Task: estimate the SevenNet-0 (machine-learned potential) result for Ag2Se2Sr [R-3m, rhombohedral].
Answer: energy relative to the P-3m1 structure 84.76 meV/atom